Calculated properties

Calculations on the second TS in the In-As bond-breaking reaction of the InAs model cluster InCl2(H2O)-AsH2 with OH⁻(aq) (3 further explicit waters, etchant at 1 mol/L, hydrolysis; at this point: In-As breaks) with ωB97M-V/SMD//B3LYP-D4 yield a WBI(In–As_leaving) of 0.10 and an IAO charge on the leaving As of 0.13 e.
With HSE06, we obtain for a vacant O site with 2 neighboring Hf exchanged for 2 Al near the boundary between an amorphous HfO2 film and the underlying amorphous InGaZnO4 (0.0 Å into the amorphous HfO2 from interface 1) (remark: one site in one model; shallow levels aren't counted; the defect moves or rebonds away from this site; includes a wider rearrangement of the stack) an equilibrium trap charge state with EF at Ev of a-InGaZnO4 of 2 e and a q at EF = E_CBM of amorphous InGaZnO4 of 0.00 e.